AlB2-type VB2 (P6/mmm, No. 191) (cell and coordinates from the r²SCAN meta-GGA) was studied in LAK, where its average Fermi velocity equals 5.73 ×10⁵ m/s. Within harmonic transition-state theory on r2SCAN+rVV10//rev-vdW-DF2, the reaction Rh(Me-amd)(CO)2* → Rh(CO)2* + Me-amd* on Si-terminated MnP-type RhSi(011) (axes b < a < c) (Me-amd: N,N'-dimethylacetamidinate) (remark: the same calculation in rev-vdW-DF2 missed its lab check on barriers; no saddle, as the path falls straight to the products) is found to have a log10(k_1/s⁻¹), forward step, T = 200 °C of 12.7, a log10(k_1/s⁻¹), forward step, T = 300 °C of 12.7, a log10(k_1/s⁻¹), forward step, T = 400 °C of 12.6 and a log10 of the reaction probability per incident gas molecule at 300 °C of 0.0. Ru(tmm)(CO) adsorbed on Ru(10-15) (tmm: trimethylenemethane) was studied in rev-vdW-DF2, where its shortest Ru(adsorbate)–Ru(surface) bond length equals 2.53 angstrom, its nearest-neighbour C_ads–Ru_surf distance equals 2.06 angstrom, its longest ruthenium-carbon bond length in the adsorbate equals 2.13 angstrom, its longest intra-adsorbate C-C bond length equals 1.46 angstrom and its d_C–O of the adsorbed species equals 1.19 angstrom. Within PBE0-D3(BJ)//ωB97X-D3(BJ), the gas-phase dissociation GeCl(NMe2)2 → Ge(NMe2)2 + Cl (remark: not checked against measurements) is found to have a bond strength (BDE, 0 K) of 2.34 eV.